DFT results

[r2SCAN+rVV10//rev-vdW-DF2] the reaction Ru(EtCp)(dmpd)* + H* → Ru(dmpd)* + EtCpH* on Ru(0001) precovered with 10.1 H per nm², 1.59 nm² cell, EtCpH: 1-ethylcyclopentadiene, dmpd: 2,4-dimethylpentadienyl (remark: the same calculation in rev-vdW-DF2 missed its lab check on clean surfaces' barriers; the search may have missed a lower arrangement of the layer; only an estimate, as no saddle converged): Ea relative to separately adsorbed reactants = 1.73 eV
[r2SCAN+rVV10//rev-vdW-DF2] surface reaction MoF(ads) + H(ads) → Mo(ads) + HF(ads) on Mo(111) (remark: the same calculation in rev-vdW-DF2 missed its lab check; the saddle is only one stage's, and another may be higher; DFT didn't follow the whole path): Ea relative to separately adsorbed reactants = 2.19 eV